Calculated properties

Ag2SnTe3(100) (Cmc2_1), outermost layer AgTe, subsurface SnTe, from the bulk band edges / r2SCAN+rVV10 / ionisation energy: 4.91 eV
ZnNiO2(10-11) (R-3m), outermost layer half a layer of Zn, subsurface O, from the bulk band edges / HSE06 hybrid DFT / ionisation energy: 5.27 eV
half-Heusler TiCoSb (F-43m), (111) surface, ending in Sb over Co, from the bulk band edges / HSE06 hybrid DFT / ionisation energy: 5.12 eV
Ba3LaIrO6(11-20) (R-3c), outermost layer 2 Ba, subsurface 2 O, from the bulk band edges / HSE06 hybrid DFT / ionisation energy: 2.77 eV
Na3AlS3(001) (P2_1/c), outermost layer S, subsurface Na, from the bulk band edges / r2SCAN meta-GGA / ionisation energy: 5.33 eV
hexagonal SrMnO3(10-12) (P6_3/mmc), outermost layer half a layer of O, subsurface Mn, from the bulk band edges / r2SCAN+U / ionisation energy: 6.20 eV
Ag2InAlSe4(110) (I-4), outermost layer AgAlSe2, subsurface Se, from the bulk band edges / HSE06 hybrid DFT / ionisation energy: 6.25 eV
C5H6N3NaO7(101) (P2_1/m), outermost layer Na, subsurface H2N, from the bulk band edges / HSE06 hybrid DFT / ionisation energy: 7.13 eV